Simulation summary

hybrid DFT (HSE06) gives ZnAg2GeTe4(112) surface [No. 82] (outermost layer half a layer of Te, subsurface 2 Te and Ag2ZnGe, from the bulk band edges) a VBM depth below vacuum of 5.58 eV.
DFT (r2SCAN) gives half-Heusler BiNiY(111) surface (outermost layer Y, subsurface Ni, from the bulk band edges) an electron affinity (EA) of 2.73 eV.